Within PET-OMat-S (machine-learned potential), NaCd4P3 [R-3m] is found to have an E_f of -0.16 eV/atom.
Ga₂AlTe₃ [C2/m, #12] was studied in SevenNet-l3i5+D3(BJ) (machine-learned potential), where its average volume per atom equals 29.7 Å³/atom.
A C-for-P substitution (C_P) in BaPt₂P [I4₁/amd, #141] (1 in 8) was studied in r2SCAN, where its energy of substitution equals 2.95 eV.
A neutral As vacancy defect (Vac_As) in a sheet of AsSe₂ (30-atom cell) was studied in PBEsol, where its work function Φ equals 5.16 eV.
Within PBEsol, Pt substituting for Co (site 3 of 6) in Co6AgCu7 [Amm2] (16.7% Pt) is found to have a density of states N(E) averaged over approximately EF ± 0.4 eV of 0.779 states/eV per atom, a spin polarisation near the Fermi level of -49.63 %, a net spin magnetization integrated over the cell of 7.79 Bohr magnetons and a maximum atom-resolved spin moment of 1.651 Bohr magnetons.
Within rMS-RPBEl, a (0001) film of Ti₂VMo₂ (about 14 Å thick (on the ordered crystal's own axes), with Hf for the outermost Ti) is found to have a density of states N(E) averaged over approximately EF ± 0.2 eV of 1.095 states/eV per atom.
Within HSE06, a (1 0 0)-oriented surface of FeCoNi₃ [I4mm, #107] (4.9 Å film) is found to have a work function Φ of 4.16 eV.
A P-for-Ge substitution (P_Ge) in SnGeSi₆ [Pmm2, #25] (1 in 4) was studied in r²SCAN+rVV10 (remark: doubtful), where its energy of substitution equals 0.26 eV.
A neutral Ta vacancy (site 3 of 3) in Ta3MoS7Se [R3m] (36-atom cell, from the pure elements) was studied in r²SCAN+D3(BJ), where its formation enthalpy equals 6.12 eV.
Nb [P6₃/mmc, #194] was studied in optB88-vdW, where its density of states N(E) averaged over approximately EF ± 0.4 eV equals 0.892 states/eV per atom.
A neutral Hg vacancy defect (Vac_Hg) (site 2 of 3) in HgZnTe₂ [P1, #1] (24-atom cell) was studied in HSE06, where its calculated widest gap in the density of states around EF equals 1.062 eV and its calculated occupied-unoccupied gap equals 0.000 eV.
A (1 0 0)-oriented surface of AuCu [I4₁/amd, #141] (11.3 Å film) was studied in PBEsol, where its work function Φ equals 4.77 eV.